Computed values

PET-OMAD-S+D3(BJ) (machine-learned potential) gives HgZn₂CdSeTe₃ in Cm (biaxially strained by +1% in the (001) plane) an E_strain of 0.808 meV atom⁻¹ and an average in-plane stress (tensile positive) of 0.448 GPa. r2SCAN+D3(BJ) predicts that In2Al2PAs3 in R3m has a V/N of 25 A^3/atom. HSE06 predicts that Heusler NbCo2Al in Fm-3m (+0.8% biaxial strain in the (001) plane) has a calculated energy band gap of 0.0 eV. mBEEF gives SnMn₂ZnO₆ in R3 a highest spin magnetic moment among all atomic sites of 4.351 μB. PBEsol predicts that MoCs₂OF₅ in I4mm has a magnetization M of 0.1 μB per atom. HSE06+D3(BJ) predicts that IBr in P2₁/c (at p = 4 GPa) has a lowest q = 0 optical phonon frequency ν_opt (minus sign if imaginary) of 28.56 cm⁻¹. HSE06 predicts that SrCaRh4Sn4 in Cmmm has a V/N of 22 A^3/atom. In experiments on unstrained BeO (hexagonal, P63mc), the refractive index is 1.719 (293 K). In experiments on unstrained BeO (wurtzite, P63mc), the exciton binding energy is 175 meV. HSE06+BSE predicts that β-BeO (-1% axial strain in the [001] direction) has a ground-state direct-exciton binding energy of 0.739 eV and a refractive index at 589 nm including excitonic effects of 1.753. PBEsol gives In₂CaO₄ in Fd3̄m (biaxially strained by -3.6% in the (001) plane) an E_strain of 13.55 meV atom⁻¹ and an average in-plane stress (tensile positive) of -4.367 GPa. PBEsol predicts that CuRuY in Imma (biaxially strained by +2% in the (001) plane) has a V/N of 17 A^3/atom. r²SCAN predicts that Ga₂ZnCuLa in I4̄m2 has a heat of formation of -0.5 eV per atom. r2SCAN+D4 gives CsKSe in C2/m (on the lattice of CsTlSe) a calculated energy band gap of 1.7 eV.